- Mn2LaO5 [#55], at 600 K: r²SCAN+U lattice thermal conductivity (a) 4.1 W/(m K), lattice thermal conductivity (b) 5.6 W/(m K), lattice thermal conductivity (c) 6.3 W/(m K)